Calculated properties

r2SCAN+D3(BJ)-ATM run on monoclinic SnCdK2S4 (C2, No. 5) finished: lowest ω_opt(Γ) (< 0 if imaginary) = 61.66 cm-1, orientationally averaged electronic relative permittivity εr,∞ = 4.267, long-wavelength index of refraction (isotropic average) = 2.066
r2SCAN run on Gd2S3-type Sc2O3 finished: formation energy from the elements = -3.7 eV/atom [lab value: Sc2O3 (Ia-3): formation enthalpy -1918.8 kJ/mol, or -3.9774 eV/atom (298 K)]